With HSE06+SOC, we obtain for the GaSb₀.₃₇₅As₀.₆₂₅/Al₀.₂₅In₀.₇₅As interface, (001) orientation, at the in-plane lattice constant of In₀.₃₇₅Al₀.₆₂₅As a conduction band offset ΔEc (positive if lower in GaSb0.375As0.625) of -0.236 eV, a valence band offset ΔEv (positive if lower in Al0.25In0.75As) of 0.362 eV, a calculated Eg(GaAs₀.₆₂₅Sb₀.₃₇₅) of 0.766 eV and a calculated Eg(In₀.₇₅Al₀.₂₅As) of 0.892 eV. With HSE06+SOC, we obtain for the Sn0.0625Ge0.9375/Ge0.5625Si0.4375 interface, (001) orientation, at the in-plane lattice constant of Ge0.5625Si0.4375 a conduction band offset ΔEc (positive if lower in Sn0.0625Ge0.9375) of -0.120 eV, a valence band offset ΔEv (positive if lower in Ge0.5625Si0.4375) of 0.588 eV, a calculated Eg(Ge₀.₉₃₇₅Sn₀.₀₆₂₅) of 0.490 eV and a calculated Eg(Si₀.₄₃₇₅Ge₀.₅₆₂₅) of 0.958 eV. Calculations on the β-Ga2O3/β-Ga0.75Al1.25O3 interface, (010) orientation, at the in-plane lattice constant of β-Ga0.75Al1.25O3 with a dielectric-dependent hybrid+SOC yield a conduction band offset ΔEc (positive if lower in β-Ga₂O₃) of 1.41 eV, a calculated Eg(β-Ga₂O₃) of 5.26 eV and a calculated Eg(β-Ga0.75Al1.25O3) of 6.74 eV. Calculations on Zn0.6875Cd0.3125Se/MgS on Zn0.75Cd0.25Se(001) with HSE06+SOC yield a conduction band offset ΔEc (positive if lower in Zn₀.₆₈₇₅Cd₀.₃₁₂₅Se) of 0.930 eV, a valence band offset ΔEv (positive if lower in MgS) of 1.56 eV, a calculated Eg(Zn₀.₆₈₇₅Cd₀.₃₁₂₅Se) of 1.91 eV and a calculated Eg(MgS) of 4.40 eV. With HSE06+SOC, we obtain for ZnSe0.75Te0.25/Zn0.625Mg0.375Se on Zn0.625Mg0.375Se(001) a conduction band offset ΔEc (positive if lower in ZnSe₀.₇₅Te₀.₂₅) of 0.0231 eV, a valence band offset ΔEv (positive if lower in Zn₀.₆₂₅Mg₀.₃₇₅Se) of 0.702 eV, a calculated Eg(ZnSe₀.₇₅Te₀.₂₅) of 1.95 eV and a calculated Eg(Zn₀.₆₂₅Mg₀.₃₇₅Se) of 2.67 eV. With HSE06+SOC, we obtain for InAs/In0.25Al0.75As0.6875Sb0.3125 on InP(001) a conduction band offset ΔEc (positive if lower in InAs) of 1.11 eV, a valence band offset ΔEv (positive if lower in In₀.₂₅Al₀.₇₅As₀.₆₈₇₅Sb₀.₃₁₂₅) of 0.141 eV, a calculated Eg(InAs) of 0.319 eV and a calculated Eg(In₀.₂₅Al₀.₇₅As₀.₆₈₇₅Sb₀.₃₁₂₅) of 1.57 eV. With HSE06+SOC, we obtain for the GaSb₀.₈₇₅As₀.₁₂₅/AlAs interface, (110) orientation, at the in-plane lattice constant of In₀.₄₁Al₀.₅₉As a conduction band offset ΔEc (positive if lower in GaSb0.875As0.125) of 0.0864 eV, a valence band offset ΔEv (positive if lower in AlAs) of 1.38 eV, a calculated Eg(GaAs₀.₁₂₅Sb₀.₈₇₅) of 0.381 eV and a calculated Eg(AlAs) of 1.85 eV. With HSE06+SOC, we obtain for the GaSb/Al₀.₄₃₇₅In₀.₅₆₂₅As interface, (001) orientation, at the in-plane lattice constant of In₀.₈₇₅Al₀.₁₂₅As a conduction band offset ΔEc (positive if lower in GaSb) of -0.438 eV, a valence band offset ΔEv (positive if lower in Al0.4375In0.5625As) of 0.826 eV, a calculated Eg(GaSb) of 0.655 eV and a calculated Eg(In₀.₅₆₂₅Al₀.₄₃₇₅As) of 1.04 eV. Calculations on the Ge₀.₅₆₂₅Si₀.₄₃₇₅/Ge₀.₀₆₂₅Si₀.₉₃₇₅ interface, (001) orientation, at the in-plane lattice constant of Si with HSE06+SOC yield a conduction band offset ΔEc (positive if lower in Ge0.5625Si0.4375) of -0.180 eV, a valence band offset ΔEv (positive if lower in Ge0.0625Si0.9375) of 0.520 eV, a calculated Eg(Si₀.₄₃₇₅Ge₀.₅₆₂₅) of 0.733 eV and a calculated Eg(Si₀.₉₃₇₅Ge₀.₀₆₂₅) of 1.07 eV. With HSE06+SOC, we obtain for the Ga₀.₅₆₂₅In₀.₄₃₇₅As/In₀.₀₆₂₅Al₀.₆₂₅Ga₀.₃₁₂₅As₀.₈₁₂₅Sb₀.₁₈₇₅ interface, (001) orientation, at the in-plane lattice constant of In₀.₂₅Al₀.₇₅As a conduction band offset ΔEc (positive if lower in Ga0.5625In0.4375As) of 0.798 eV, a valence band offset ΔEv (positive if lower in In₀.₀₆₂₅Al₀.₆₂₅Ga₀.₃₁₂₅As₀.₈₁₂₅Sb₀.₁₈₇₅) of 0.146 eV, a calculated Eg(In₀.₄₃₇₅Ga₀.₅₆₂₅As) of 0.743 eV and a calculated Eg(In₀.₀₆₂₅Al₀.₆₂₅Ga₀.₃₁₂₅As₀.₈₁₂₅Sb₀.₁₈₇₅) of 1.69 eV. With HSE06+SOC, we obtain for InAs0.4375P0.5625/In0.875Ga0.125As0.125P0.875 on InP(001) a conduction band offset ΔEc (positive if lower in InAs₀.₄₃₇₅P₀.₅₆₂₅) of 0.155 eV, a valence band offset ΔEv (positive if lower in In₀.₈₇₅Ga₀.₁₂₅As₀.₁₂₅P₀.₈₇₅) of 0.188 eV, a calculated Eg(InAs₀.₄₃₇₅P₀.₅₆₂₅) of 0.896 eV and a calculated Eg(In₀.₈₇₅Ga₀.₁₂₅As₀.₁₂₅P₀.₈₇₅) of 1.24 eV. Calculations on the In₀.₃₇₅Ga₀.₆₂₅As₀.₈₁₂₅Sb₀.₁₈₇₅/In₀.₁₂₅Al₀.₆₂₅Ga₀.₂₅As₀.₅Sb₀.₅ interface, (001) orientation, at the in-plane lattice constant of InP with HSE06+SOC yield a conduction band offset ΔEc (positive if lower in In₀.₃₇₅Ga₀.₆₂₅As₀.₈₁₂₅Sb₀.₁₈₇₅) of 0.934 eV, a valence band offset ΔEv (positive if lower in In₀.₁₂₅Al₀.₆₂₅Ga₀.₂₅As₀.₅Sb₀.₅) of 0.0853 eV, a calculated Eg(In₀.₃₇₅Ga₀.₆₂₅As₀.₈₁₂₅Sb₀.₁₈₇₅) of 0.505 eV and a calculated Eg(In₀.₁₂₅Al₀.₆₂₅Ga₀.₂₅As₀.₅Sb₀.₅) of 1.52 eV.